| Crystal | Space group | Method | Result |
|---|---|---|---|
| O14P4RaV2 | P-1, #2 | r²SCAN+U | site moments (V) 1.54 μB |
| ScTi4Co5 intermetallic | P4/mmm, #123 | r2SCAN meta-GGA | site moments (Sc) -0.23 μB |
| FePtCl6·6H2O | P-1, #2 | r²SCAN+U+rVV10 | site moments (Fe) 3.51 μB |
| francium palladium uranium sulfide Fr2Pd3US6 | Fmmm, #69 | r²SCAN+rVV10 | site moments (U) 1.80 μB |
| Sc5In2Al | I4/mmm | r2SCAN meta-GGA | site moments (Al) -0.06 μB |
| potassium lithium europium fluoride K5Li2EuF10 | Pnma, #62 | r2SCAN meta-GGA | site moments (Eu) 5.89 μB |
| potassium calcium plutonium chloride KCaPuCl6 | P-31c, #163 | r²SCAN+rVV10 | site moments (Pu) 4.71 μB |
| MnFePt4Ga2 intermetallic | P4/mmm, #123 | r2SCAN meta-GGA | site moments (Mn) 3.97 μB; site moments (Fe) 3.27 μB; site moments (Pt) 0.19 μB |